Relaxed structures from a DFT study of interstitial Ni at the threading screw (c-type) dislocation in AlN (P63mc)

They can include metastable forms and reference structures, such as a clean host or a free molecule. Learned potentials proposed many of the starting structures, and made any amorphous part.

The host after the guest has left (336 Al and 336 N atoms), relaxed in r2SCAN:
672
Lattice="17.0646 -18.8737 2.4891 20.2065 18.8737 -2.4891 0 0 9.9566" pbc="T T T"
N 26.641 11.707 -1.445
N 15.852 14.325 -1.365
N 17.383 11.666 -1.346
N 23.544 11.722 -1.261
N 20.454 11.706 -1.228
N 18.904 14.414 -1.145
N 21.999 14.421 -1.088
Al 14.245 9.845 -1.006
Al 26.669 9.904 -0.901
N 20.436 17.122 -0.861
Al 15.804 7.203 -0.812
Al 25.1 7.241 -0.758
Al 17.353 9.88 -0.769
Al 15.806 12.535 -0.843
Al 20.445 9.906 -0.664
Al 23.55 9.921 -0.707
Al 18.895 12.597 -0.651
Al 25.115 12.598 -0.704
Al 18.894 7.196 -0.639
Al 21.991 7.224 -0.616
Al 22 12.606 -0.603
Al 17.331 15.289 -0.577
Al 17.344 4.499 -0.537
Al 23.535 4.572 -0.483
Al 20.439 4.515 -0.439
Al 20.443 15.294 -0.441
Al 18.89 1.81 -0.198
Al 21.953 1.826 -0.175
Al 24.844 2.023 -0.142
N 4.911 4.507 -0.126
Al 1.79 0.892 0.035
Al 32.774 0.889 0.039
Al 35.947 0.887 0.041
Al 17.338 -0.882 0.123
Al 20.471 -0.882 0.137
Al 4.889 0.888 0.059
N 32.796 4.486 0.103
N 7.977 4.606 0.093
Al 14.141 -0.923 0.21
Al 23.635 -0.864 0.243
Al 7.931 0.926 0.236
N 9.331 2.068 0.166
N 28.151 -2.349 0.38
N 9.596 7.185 0.418
Al 15.788 -3.577 0.506
N 28.699 0.138 0.496
Al 6.446 3.592 0.468
Al 25.157 -3.584 0.644
N 29.645 4.437 0.604
N 11.158 4.485 0.596
N 11.156 9.854 0.579
N 29.836 -4.632 0.739
Al 26.98 -1.042 0.705
Al 11.058 1.493 0.672
Al 31.264 3.486 0.746
Al 12.681 -3.525 0.82
Al 7.973 6.334 0.816
N 12.709 7.178 0.776
N 28.175 7.2 0.833
Al 9.441 3.76 0.881
N 14.266 9.859 0.894
Al 26.602 -6.403 0.968
N 7.979 -4.47 1.032
N 31.429 -1.939 1.036
Al 29.651 -1.436 1.027
N 12.872 1.947 1.045
N 26.63 9.894 0.998
Al 28.155 -3.945 1.135
N 14.28 4.537 1.111
N 26.555 4.521 1.103
N 15.818 7.19 1.088
N 25.054 7.222 1.133
N 17.361 9.889 1.13
N 15.813 12.576 1.054
Al 11.138 -6.273 1.16
N 9.565 -1.729 1.198
Al 11.115 6.282 1.181
Al 29.768 6.261 1.2
N 20.442 9.905 1.236
N 23.528 9.921 1.191
N 18.901 12.613 1.249
N 25.088 12.611 1.198
Al 9.575 -8.974 1.284
Al 29.775 -6.397 1.32
N 4.897 -4.457 1.315
N 18.896 7.183 1.26
N 21.983 7.197 1.285
Al 12.677 8.968 1.34
N 21.99 12.619 1.296
N 17.35 15.321 1.317
N 17.343 4.466 1.361
N 23.53 4.479 1.418
Al 28.223 8.99 1.429
Al 8.018 -6.285 1.525
Al 9.569 -3.61 1.49
N 6.426 -1.763 1.501
N 34.383 -1.734 1.527
N 20.433 4.48 1.462
Al 14.246 11.646 1.487
N 20.445 15.317 1.458
Al 31.334 -3.696 1.591
N 3.341 -1.756 1.627
N 15.767 1.741 1.598
Al 28.091 3.609 1.609
Al 12.701 3.665 1.568
Al 14.237 6.326 1.589
Al 26.641 6.331 1.606
Al 15.796 8.985 1.629
Al 26.652 11.667 1.637
N 24.923 1.73 1.68
N 18.865 1.768 1.701
N 21.929 1.774 1.725
Al 25.096 9.014 1.698
Al 17.347 11.681 1.734
Al 15.787 14.368 1.704
Al 17.335 6.29 1.826
Al 18.894 8.991 1.798
Al 21.996 9.009 1.826
Al 20.443 11.7 1.848
Al 23.548 11.707 1.817
Al 6.466 -3.598 1.887
N 1.789 0.935 1.934
N 35.936 0.946 1.936
Al 15.77 3.598 1.932
Al 20.439 6.304 1.926
Al 23.549 6.319 1.87
Al 18.882 14.396 1.93
Al 3.351 -3.586 2.038
N 17.324 -0.932 2.018
N 20.454 -0.926 2.039
N 4.894 0.937 1.963
N 32.716 1.035 1.98
Al 25.116 3.625 2.025
Al 21.994 14.396 1.989
N 14.113 -0.978 2.131
N 23.579 -0.945 2.147
Al 32.785 -0.876 2.119
N 7.938 0.942 2.1
N 27.604 1.876 2.131
Al 18.877 3.602 2.102
Al 21.98 3.614 2.129
Al 7.883 -0.885 2.204
Al 10.68 -0.728 2.19
Al 14.134 0.94 2.202
Al 20.431 17.083 2.215
N 15.737 -14.365 2.346
N 18.865 -14.369 2.289
N 18.895 -3.609 2.296
Al 1.785 -0.897 2.322
Al 4.885 -0.903 2.302
Al 35.937 -0.893 2.291
Al 28.955 0.602 2.252
N 15.772 -3.615 2.402
N 22.013 -3.613 2.353
Al 17.307 0.907 2.363
Al 20.394 0.909 2.422
N 10.968 0.99 2.43
N 6.467 3.62 2.373
N 17.317 -11.679 2.479
N 20.428 -11.675 2.473
N 18.883 -8.982 2.519
N 17.334 -6.293 2.501
N 20.446 -6.289 2.473
N 25.127 -3.652 2.545
N 26.691 -1.017 2.517
Al 23.413 0.897 2.462
N 14.197 -11.673 2.637
N 23.522 -11.654 2.612
N 15.774 -8.993 2.612
N 21.988 -8.977 2.574
N 23.559 -6.307 2.597
Al 3.343 1.787 2.635
N 14.221 -6.33 2.683
N 12.652 -3.676 2.726
Al 15.757 -1.768 2.746
Al 18.886 -1.783 2.705
Al 26.283 0.809 2.652
Al 34.375 1.797 2.654
N 9.547 3.687 2.74
N 31.297 3.712 2.661
N 8.02 6.316 2.715
Al 17.306 -15.287 2.81
Al 20.412 -15.293 2.822
N 25.101 -9.014 2.772
Al 21.996 -1.792 2.767
Al 6.427 1.785 2.755
Al 14.194 -15.292 2.934
N 11.072 -11.674 2.938
N 12.648 -8.979 2.853
N 26.656 -6.36 2.869
N 29.704 -1.113 2.875
Al 4.901 4.483 2.95
N 9.599 8.966 2.914
Al 18.872 -12.593 3.003
Al 17.343 -4.476 2.987
Al 20.445 -4.478 2.963
N 28.207 -3.761 3.013
Al 25.09 -1.853 2.978
Al 9.487 1.842 3.037
Al 15.769 -12.59 3.08
Al 21.965 -12.592 3.073
Al 17.337 -9.894 3.126
Al 20.429 -9.887 3.111
Al 18.892 -7.182 3.085
Al 21.983 -7.183 3.138
N 11.091 -6.29 3.06
Al 23.543 -4.5 3.089
Al 32.892 4.553 3.14
N 11.156 6.261 3.081
N 29.768 6.4 3.089
Al 23.511 -9.884 3.247
N 9.534 -8.976 3.181
Al 15.8 -7.2 3.187
N 29.792 -6.354 3.215
Al 14.256 -4.533 3.177
Al 31.341 1.972 3.22
Al 7.971 4.512 3.225
N 12.709 8.951 3.24
Al 12.658 -12.591 3.303
Al 14.23 -9.886 3.289
Al 25.069 -7.226 3.341
Al 12.739 -1.955 3.316
N 28.192 9.028 3.329
N 7.958 -6.317 3.424
Al 26.6 -4.575 3.421
N 9.428 -3.715 3.361
N 28.119 4.012 3.449
N 14.274 11.643 3.383
Al 26.63 -9.904 3.506
Al 12.686 -7.192 3.456
N 31.33 -3.595 3.482
Al 28.229 -1.945 3.452
N 12.669 3.51 3.465
N 14.251 6.257 3.483
N 26.573 6.421 3.498
Al 9.562 7.172 3.49
N 15.815 8.959 3.526
N 26.633 11.698 3.537
Al 11.123 -9.889 3.579
Al 28.193 -7.232 3.641
N 25.065 9.043 3.595
N 17.371 11.67 3.63
N 15.84 14.355 3.592
Al 11.107 -4.502 3.651
N 29.659 1.399 3.688
Al 11.07 4.48 3.693
Al 29.798 4.635 3.663
N 17.351 6.261 3.724
N 18.906 8.976 3.697
N 21.99 9.003 3.726
Al 11.123 9.857 3.659
N 20.452 11.702 3.749
N 23.54 11.727 3.716
Al 9.57 -7.198 3.809
Al 29.765 -4.573 3.814
N 6.427 -3.566 3.796
N 10.973 -1.378 3.791
N 15.789 3.555 3.822
N 20.441 6.281 3.824
N 23.525 6.304 3.769
N 18.908 14.402 3.831
N 3.335 -3.56 3.937
N 25.075 3.594 3.902
Al 12.662 7.169 3.866
Al 28.222 7.234 3.899
N 22.002 14.421 3.89
N 32.815 -0.808 4.019
Al 27.979 2.224 3.969
N 18.887 3.573 3.999
N 21.981 3.585 4.027
Al 14.232 9.856 3.972
Al 7.967 -4.584 4.145
Al 31.166 -1.771 4.121
N 7.907 -0.866 4.051
N 14.126 0.862 4.116
Al 26.661 9.904 4.078
Al 15.795 12.557 4.124
N 20.453 17.116 4.116
Al 9.29 -2.05 4.192
N 1.787 -0.869 4.222
N 4.878 -0.87 4.201
N 35.948 -0.861 4.187
Al 14.195 4.474 4.163
Al 26.605 4.699 4.222
Al 15.777 7.177 4.165
Al 25.075 7.276 4.222
Al 17.34 9.878 4.207
N 17.308 0.875 4.255
N 20.411 0.883 4.319
Al 12.451 1.754 4.272
Al 18.881 7.193 4.337
Al 20.44 9.903 4.313
Al 23.541 9.931 4.271
Al 18.892 12.589 4.326
Al 25.113 12.602 4.275
Al 4.896 -4.489 4.393
N 23.464 0.885 4.35
Al 17.312 4.491 4.438
Al 21.984 7.219 4.36
Al 21.997 12.607 4.376
Al 17.339 15.272 4.399
N 26.43 0.788 4.548
N 3.382 1.816 4.535
N 34.472 1.858 4.545
Al 20.426 4.513 4.537
Al 23.534 4.543 4.485
Al 20.446 15.29 4.537
Al 6.428 -1.802 4.635
N 15.823 -1.82 4.641
N 18.914 -1.807 4.605
Al 34.35 -1.783 4.574
Al 15.704 1.799 4.618
N 20.422 -15.256 4.722
N 17.31 -15.247 4.709
Al 3.337 -1.796 4.711
N 22.025 -1.807 4.667
N 6.52 1.808 4.656
N 14.198 -15.226 4.826
Al 18.848 1.813 4.776
Al 21.933 1.834 4.83
Al 24.953 1.889 4.805
N 18.88 -12.57 4.903
N 17.354 -4.498 4.886
N 20.465 -4.491 4.864
N 25.122 -1.877 4.873
N 9.708 1.847 4.895
N 4.94 4.499 4.852
N 15.769 -12.557 4.979
N 21.984 -12.572 4.973
N 17.341 -9.884 5.026
N 20.443 -9.879 5.012
N 18.902 -7.186 4.986
N 22.007 -7.188 5.04
N 23.575 -4.512 4.998
Al 1.817 0.894 5.012
Al 4.931 0.884 5.048
Al 35.997 0.903 5.005
N 32.937 4.674 5.037
Al 17.3 -17.079 5.107
N 23.542 -9.884 5.145
N 15.805 -7.213 5.086
N 14.285 -4.599 5.072
Al 17.361 -0.882 5.092
Al 20.455 -0.881 5.119
Al 32.974 0.952 5.121
N 31.608 2.159 5.084
N 8.059 4.504 5.116
N 12.663 -12.509 5.19
N 14.223 -9.856 5.187
N 25.106 -7.221 5.237
N 12.922 -2.065 5.15
Al 14.317 -0.926 5.234
Al 23.56 -0.88 5.216
Al 8.129 0.919 5.163
N 26.659 -4.547 5.308
Al 15.769 -14.381 5.428
Al 18.869 -14.389 5.367
N 12.664 -7.177 5.357
Al 18.906 -3.575 5.377
Al 22.007 -3.577 5.433
N 28.33 -1.838 5.372
Al 26.659 -0.975 5.436
N 9.61 7.176 5.387
N 11.108 -9.837 5.475
N 28.227 -7.232 5.537
Al 15.809 -3.59 5.469
Al 29.869 1.581 5.495
Al 6.474 3.575 5.463
Al 17.336 -11.688 5.558
Al 20.426 -11.687 5.551
Al 18.892 -8.981 5.597
Al 17.355 -6.28 5.576
Al 20.447 -6.274 5.553
N 11.097 -4.481 5.551
Al 11.188 -1.503 5.646
N 11.18 4.484 5.587
N 29.796 4.644 5.551
N 11.155 9.854 5.556
Al 14.241 -11.659 5.708
Al 23.51 -11.681 5.7
Al 15.806 -8.992 5.691
Al 21.981 -8.979 5.656
N 9.543 -7.173 5.709
Al 23.543 -6.289 5.685
N 29.809 -4.56 5.698
Al 25.09 -3.604 5.677
Al 14.282 -6.335 5.775
N 28.157 2.193 5.824
Al 9.578 3.514 5.805
Al 31.454 3.86 5.801
Al 8.015 6.279 5.786
N 12.705 7.168 5.762
N 28.186 7.254 5.808
Al 12.693 -8.968 5.93
Al 25.079 -9.009 5.851
Al 26.636 -6.334 5.945
Al 12.811 -3.763 5.855
N 14.262 9.853 5.868
Al 11.147 -11.628 6.012
N 7.966 -4.532 6.05
Al 28.209 -3.647 6.007
N 9.375 -1.947 6.005
N 14.268 4.47 6.045
N 26.638 9.933 5.979
N 15.833 12.539 6.023
Al 11.136 -6.285 6.122
N 31.342 -1.82 6.06
N 26.55 4.658 6.085
N 15.809 7.171 6.059
N 25.052 7.271 6.119
N 17.362 9.873 6.105
N 12.686 1.724 6.211
Al 11.113 6.264 6.171
Al 29.803 6.379 6.206
N 18.895 7.181 6.237
N 20.441 9.908 6.213
N 23.526 9.939 6.17
N 18.906 12.604 6.228
N 25.098 12.629 6.174
Al 9.58 -8.968 6.257
Al 29.749 -6.337 6.297
N 4.896 -4.451 6.292
N 17.344 4.47 6.339
N 21.975 7.216 6.259
Al 12.677 8.961 6.317
N 21.994 12.625 6.275
N 17.367 15.297 6.305
N 20.439 4.485 6.438
N 23.518 4.53 6.385
Al 28.228 9.032 6.409
N 20.456 15.315 6.436
Al 8.012 -6.323 6.526
Al 9.544 -3.67 6.521
Al 31.315 -3.643 6.515
N 34.42 -1.775 6.476
N 6.472 -1.735 6.532
N 15.821 1.769 6.521
Al 12.681 3.604 6.499
Al 28.208 3.856 6.481
Al 14.231 6.283 6.542
Al 14.247 11.64 6.453
N 3.358 -1.753 6.612
Al 26.815 1.209 6.595
Al 26.643 6.414 6.62
Al 15.792 8.972 6.6
Al 26.674 11.712 6.616
Al 29.839 -0.985 6.659
N 18.897 1.775 6.675
N 21.997 1.798 6.724
N 25.073 1.908 6.676
Al 25.099 9.053 6.683
Al 17.357 11.659 6.711
Al 15.827 14.3 6.69
Al 17.336 6.29 6.803
Al 23.543 6.354 6.839
Al 18.897 8.987 6.775
Al 21.996 9.021 6.804
Al 20.449 11.701 6.828
Al 23.556 11.722 6.796
Al 6.471 -3.592 6.867
N 1.825 0.935 6.912
N 4.942 0.938 6.943
N 36.012 0.941 6.908
Al 15.778 3.603 6.909
Al 20.441 6.309 6.902
Al 18.899 14.385 6.91
N 17.339 -17.046 7.003
Al 3.354 -3.583 7.02
N 17.369 -0.929 6.998
N 20.482 -0.915 7.02
N 33.026 0.914 6.973
Al 25.116 3.736 6.98
Al 22.006 14.4 6.968
Al 8.102 -0.941 7.147
N 14.316 -0.946 7.101
N 23.612 -0.876 7.11
Al 32.882 -0.914 7.101
N 30.057 0.812 7.127
N 8.15 0.981 7.083
Al 18.887 3.607 7.076
Al 21.997 3.636 7.108
Al 11.577 0.704 7.188
Al 14.367 0.88 7.213
Al 20.448 17.083 7.193
N 18.887 -14.365 7.268
N 15.779 -14.345 7.328
N 18.913 -3.602 7.277
N 22.033 -3.584 7.333
Al 1.801 -0.898 7.301
Al 4.922 -0.902 7.286
Al 35.958 -0.899 7.259
Al 17.355 0.911 7.337
N 15.797 -3.615 7.375
N 11.276 -1.014 7.417
N 26.753 -0.625 7.358
Al 20.447 0.92 7.39
Al 23.579 0.971 7.4
N 6.489 3.617 7.357
N 17.336 -11.668 7.458
N 20.445 -11.675 7.453
N 18.895 -8.978 7.498
N 17.348 -6.29 7.477
N 20.459 -6.281 7.453
N 23.549 -11.683 7.596
N 14.241 -11.612 7.609
N 15.792 -8.973 7.591
N 22.003 -8.975 7.556
N 23.574 -6.271 7.586
N 25.16 -3.525 7.575
Al 3.374 1.787 7.61
N 25.106 -9.013 7.747
N 14.242 -6.31 7.675
N 12.709 -3.692 7.715
Al 18.921 -1.775 7.688
Al 22.048 -1.752 7.742
Al 6.501 1.767 7.69
Al 31.511 1.847 7.679
Al 34.491 1.791 7.671
N 9.607 3.67 7.709
N 31.334 3.7 7.651
N 8.033 6.324 7.677
Al 17.331 -15.282 7.791
Al 20.433 -15.293 7.8
N 12.664 -8.948 7.831
N 26.657 -6.355 7.832
Al 15.83 -1.783 7.767
Al 14.231 -15.253 7.899
N 11.113 -11.6 7.92
Al 20.466 -4.465 7.94
N 28.22 -3.734 7.877
Al 25.217 -1.629 7.926
Al 4.913 4.476 7.931
N 9.596 8.961 7.893
Al 18.886 -12.59 7.983
N 11.097 -6.258 8.025
Al 17.362 -4.477 7.962
Al 12.768 -1.851 8.03
Al 15.788 -12.571 8.054
Al 21.979 -12.599 8.055
Al 17.348 -9.885 8.106
Al 20.44 -9.885 8.091
Al 18.903 -7.177 8.064
Al 21.998 -7.17 8.117
Al 23.574 -4.444 8.075
N 11.161 6.281 8.072
N 29.747 6.316 8.106
Al 23.525 -9.899 8.222
N 9.543 -8.938 8.16
Al 15.815 -7.187 8.175
N 29.78 -6.348 8.194
Al 14.287 -4.513 8.205
Al 8 4.524 8.154
Al 32.895 4.524 8.169
N 12.716 8.956 8.217
Al 12.72 -12.488 8.294
Al 14.251 -9.849 8.271
Al 25.077 -7.221 8.311
Al 9.518 1.948 8.291
N 28.114 3.717 8.297
N 28.191 9.009 8.309
Al 12.694 -7.168 8.431
N 7.998 -6.25 8.421
Al 26.632 -4.563 8.352
N 31.397 -3.722 8.411
N 9.579 -3.515 8.418
N 12.825 3.709 8.369
N 14.293 6.31 8.443
N 14.298 11.617 8.353
Al 26.632 -9.914 8.481
Al 28.209 -2.029 8.527
N 29.864 -1.306 8.492
N 26.603 6.344 8.511
Al 9.563 7.172 8.473
N 15.834 8.968 8.5
Al 11.138 -9.839 8.564
Al 28.188 -7.232 8.618
Al 29.723 4.469 8.644
N 25.079 9.028 8.578
Al 11.123 9.841 8.637
Al 11.179 -4.484 8.65
Al 11.144 4.493 8.654
N 17.367 6.268 8.705
N 23.527 6.314 8.74
N 18.915 8.977 8.676
N 21.994 9.006 8.704
Al 9.587 -7.165 8.801
Al 29.771 -4.566 8.785
N 6.457 -3.548 8.758
N 11.283 1.362 8.781
N 15.822 3.567 8.818
N 20.451 6.283 8.802
Al 12.68 7.179 8.833
N 3.352 -3.557 8.918
N 25.061 3.618 8.887
Al 28.225 7.207 8.892
N 32.9 -0.892 8.979
Al 29.732 0.565 9.007
N 18.909 3.572 8.976
N 21.997 3.592 9.011
Al 8.046 -4.471 9.107
Al 31.445 -2.008 9.148
N 8.113 -0.859 9.062
N 14.351 0.86 9.059
Al 9.777 -1.758 9.214
N 1.804 -0.87 9.2
N 4.928 -0.868 9.178
N 35.969 -0.868 9.16
N 17.37 0.874 9.235
Al 12.961 2.04 9.192
Al 26.719 4.532 9.165
Al 14.279 4.578 9.164
N 20.444 0.877 9.286
N 23.539 0.896 9.294
Al 4.924 -4.473 9.369
N 3.347 1.816 9.508
Al 6.528 -1.792 9.554
N 18.91 -1.802 9.59
N 22.074 -1.782 9.648
Al 34.403 -1.802 9.577
N 31.178 1.713 9.576
N 6.437 1.825 9.585
N 34.373 1.812 9.57
N 20.436 -15.256 9.699
N 17.325 -15.248 9.693
Al 3.368 -1.793 9.682
N 15.758 -1.805 9.668
Al 15.815 1.803 9.66
N 14.212 -15.24 9.806
N 20.471 -4.478 9.842
N 25.307 -1.684 9.85
N 18.882 -12.566 9.882
N 17.337 -4.488 9.865
N 12.577 -1.853 9.885
N 15.77 -12.554 9.956
N 21.988 -12.577 9.953
N 17.334 -9.873 10.006
N 20.442 -9.875 9.99
N 18.896 -7.177 9.965
N 22.008 -7.175 10.016
N 23.599 -4.471 9.972
Al 17.339 -17.081 10.089
N 23.535 -9.892 10.118
N 15.781 -7.184 10.072
N 14.21 -4.506 10.095
N 12.667 -12.532 10.195
N 14.216 -9.857 10.171
N 25.084 -7.255 10.207
N 26.63 -4.673 10.248
Al 18.878 -14.387 10.345
N 12.647 -7.177 10.33
Al 15.775 -14.378 10.401
Al 18.901 -3.573 10.353
Al 22.02 -3.564 10.409
Al 17.334 -11.683 10.536
Al 20.429 -11.685 10.529
N 11.097 -9.861 10.463
N 28.225 -7.254 10.522
Al 20.446 -6.267 10.53
N 11.078 -4.487 10.544
Al 18.888 -8.976 10.575
Al 21.981 -8.975 10.63
Al 17.345 -6.272 10.558
Al 14.241 -11.663 10.698
Al 23.514 -11.686 10.669
Al 15.794 -8.978 10.672
N 9.545 -7.172 10.698
Al 14.241 -6.286 10.749
Al 23.549 -6.278 10.652
Al 25.067 -9.028 10.828
Al 12.682 -8.971 10.911
Al 11.126 -11.668 11.002
N 17.298 -17.055 11.99
